Formula; Space group; Case; Functional; Remark; Result
polar orthorhombic (Pca21) Hf0.5Zr0.5O2 with Sc on 12.5% of the cation sites and compensating vacancies on 3.12% of the O sites; -; clamped to the polar phase's (111) plane at +2% biaxial strain, in its own lowest orientation, one quasi-random Hf14Zr14Sc4O62 cell; r2SCAN+rVV10; the best-oriented polar phase is strongly distorted; "average Bader charge of Sc 2.12 e; average Bader charge of Hf 2.73 e; average Bader charge of Zr 2.69 e; average Bader charge of O -1.36 e"
amorphous HfO₂ on an amorphous InGaZnO₄ substrate; -; "In atom (bonded to 4 O at 2.16 to 2.34 Å and 1 Ga at 2.77 Å; 1.9 Å from the defect's centre; 6.3 Å into the amorphous InGaZnO4 from the other interface) at an O vacancy (charge 0; 6.3 Å into the amorphous InGaZnO4 from the interface) in a stack"; r2SCAN ΔSCF on HSE06 geometries; "atoms' shifts narrowly missed their lab check; one small model of the interface; includes a wider rearrangement of the stack"; In 3d chemical shift relative to the same atom in the absence of the defect -0.07 eV
wurtzite AlN; -; hafnium–zirconium defect pair (Hf_Al–Zr_Al), global-minimum configuration found for each charge state; DD-r2SCAN; "its two charges lie on unlike sites or axes; not checked against measurements"; "E(0/1+) - E_VBM 4.71 eV; shift per unit pressure of the (+1/0) defect level measured from the valence band edge, E_T − E_V 0 meV/GPa; d(E_C − E_T)/dp, +1/0 level 44 meV/GPa"
Sc-doped polar orthorhombic HfO₂ (Pca2₁) with Sc on 6.25% of cation sites and charge-compensating vacancies on 1.56% of O sites; -; (111) epitaxial film, -1% biaxial strain, alloy modeled by one Hf₃₀Sc₂O₆₃ SQS, polarization reversal of 32 formula units along the lowest path found without constraints; r2SCAN+rVV10; -; "volume per cation at the transition state 33.34 Å3; theoretical VBM–CBM gap (at the transition state) 4.20 eV"
reaction Al(CH3CH(CH2)CH3)3* → Al(CH3CH(CH2)CH3)2* + CH3CH(CH2)CH3* on Al/Sc-terminated Al3Sc(111) precovered with 15.3 Al per nm²; -; slab area 2.03 × 10⁻¹⁴ cm² per cell; r2SCAN+rVV10//rev-vdW-DF2; "the same calculation in rev-vdW-DF2 missed its lab check on clean surfaces' barriers; the surface itself rearranges; an adsorbed state may be short-lived; the layer rearranges into a higher form than its reference, and a lower one may exist; no saddle, as the path falls straight to the products; the top lies below the separated reactants or products"; energy barrier of the proposed pathway from the adsorbed reactant -0.03 eV
polar orthorhombic (Pca21) Hf0.5Zr0.5O2 with Sr on 3.12% of the cation sites and compensating vacancies on 1.56% of the O sites; -; (001) film at +2% biaxial strain, one quasi-random Zr16Hf15SrO63 cell, uniform polarization reversal with the polar and spacer layers swapping roles; r2SCAN+rVV10; "this method missed its lab check; the path passes a structure below both polar states; real films switch at far lower fields"; "homogeneous-switching coercive field from the path's steepest slope, forward 15.5 MV/cm; theoretical intrinsic coercivity from the steepest slope of the polarization-reversal path, backward 10.9 MV/cm"
cubic AuAl₂; Fm3̄m; vacancy-mediated migration of sodium, Al-site substitutional–vacancy pair, vacancy also on the Al site; r²SCAN; -; "Bader charge on Na at the saddle point 0.78 e; magnetic moment of Na at the transition state 0 μB; relaxation volume ΔV_rel at the transition state 9.8 Å3; minimum Na-Au distance at the transition state 2.69 Å; minimum Na-Al distance at the transition state 3.09 Å"
a-InZnO (In:Zn = 1:2); -; "O atom (bonded to 3 In and 1 Zn; 2.95 Å from the defect) at interstitial H (charge -1; as a hydroxyl; nearest metals In at 2.5 Å, In at 2.6 Å, In at 2.8 Å, In at 2.9 Å and In at 3.3 Å)"; HSE06 on r2SCAN geometries; "such values missed their lab check; a learned potential made the glass; metals trap two of the electrons, and in HSE06 such forms are almost never as stable as charge +1; includes a lasting rearrangement of the glass"; ¹⁷O NMR quadrupolar coupling parameter C_Q -2.25 MHz
the reaction NiCp(NO)* → Ni(Cp)* + NO* on Si-terminated NiSi2(111) precovered with 2.6 N(CH3)2 per nm²; -; 1.15 nm² cell; harmonic transition-state theory on rev-vdW-DF2; "this method missed its lab check on clean surfaces' barriers; may be too fast, as any rise to the separated fragments isn't counted"; "log10(k_1/s⁻¹), forward step, T = 200 °C 8.2; log10(k_1/s⁻¹), forward step, T = 300 °C 9.0; log10(k_1/s⁻¹), forward step, T = 400 °C 9.5; log10 of the reactive uptake coefficient at 300 °C, excluding site blocking by the layer 0.0"
bixbyite In2O3; Ia-3; Tc on In's site, charge +3, spin 1/2, on the In site with 6 O at a mean 2.19 Å, about C2 symmetry, nucleus: In with 5 O at 2.08 to 2.20 Å, 3.48 Å from the atom with the most spin, mean of 2 alike; PBEsol on HSE06 geometries; the isotropic part lacks core polarization; "A_iso(¹¹⁵In) 26.4 MHz; ¹¹⁵In anisotropic HF coupling A_aniso (A∥ = A_iso + 2A_aniso) 0.71 MHz"
cubic Ta; Im3̄m; bound vacancy–helium pair, helium with 14 Ta in its first coordination shell; r²SCAN; -; "lowest of the three local vibrational mode energies of He (host atoms fixed) 31 meV; energy quantum of the second-highest of the three localised helium vibrations with the host held fixed 31 meV; highest vibrational mode energy ħω of He (host atoms fixed) 31 meV"
*CH₃C(CH₂)(CH₃)NH₂ + *O → *CH₃C(CH)(CH₃)NH₂ + *OH on W(110); -; -; harmonic transition-state theory on RPBE//rev-vdW-DF2; -; "log₁₀(k_1/s⁻¹), forward step, per site with θ = 1 for each adsorbed reactant, T = 200 °C -0.7; log₁₀(k_1/s⁻¹), forward step, per site with θ = 1 for each adsorbed reactant, T = 300 °C 1.7; log₁₀(k_1/s⁻¹), forward step, per site with θ = 1 for each adsorbed reactant, T = 400 °C 3.4; log10(k_rev/s⁻¹) at 300 °C, per site at unit coverages 7.3"
hydrolytic W–N bond scission by H2O in aqueous solution (oxidised tungsten nitride surface modelled as a WO₂(OH)-NHWO₂OH cluster); -; hydrolysis in pure water, 3 additional explicit water molecules; ωB97M-V/SMD//B3LYP-D4; "this method missed its lab check; the metal has fewer neighbors than in many solids, so may react far more easily than its film; the metal may hold too few waters; ωB97M-V's barriers on metals are below measured ones; forms with a further bridge, which can be much lower, were left out"; "gas-phase electronic contribution to the activation free energy at 25 °C 17.3 kJ/mol; implicit-solvent correction to the activation free energy at 25 °C 15.7 kJ/mol; zero-point component ΔE_ZPE of the Gibbs activation energy at 25 °C -6.2 kJ/mol; finite-temperature enthalpy correction to the Gibbs free energy barrier (without ZPVE) at 25 °C -0.3 kJ/mol; −TΔS‡ at 25 °C 0.5 kJ/mol"
wurtzite GaN; P63mc; Pd on Ga's site, charge -1, spin 1, about Cs symmetry, nucleus: Ga with 4 N at 1.90 to 1.96 Å, 3.24 Å from the atom with the most spin, mean of 2 alike; HSE06; the isotropic part lacks core polarization; "gallium-69 hyperfine parameter along the principal axis of weakest coupling -16.3 MHz; middle principal value of A(⁶⁹Ga) by magnitude -17.4 MHz; principal value of A(⁶⁹Ga) with the greatest magnitude -18.3 MHz"
a 5-atom Fe cluster on β-Si3N4(10-10) with 4.5 NH2 and 4.5 NH per nm²; -; lowest form found, unreacted with the surface; GGA-PBEsol; "the same calculation in r2SCAN+rVV10 missed its lab check; may include a change of the surface itself; an atom lies within the surface; rests on an intact structure that is metastable against reacting with the surface"; adatom detachment energy (one atom, final state an isolated adatom) 3.40 eV
orthorhombic (oIII, Pca2_1) ZrO₂ with 3.12% of its oxygen sites left vacant without charge compensation; -; (111) film at 0% biaxial strain, Zr32O62 cell, lowest unconstrained path found for polarization reversal in 32 formula units; LDA; "not checked against measurements; a path that begins at a vacancy wasn't tried"; energy barrier for polarization reversal 41.6 meV per formula unit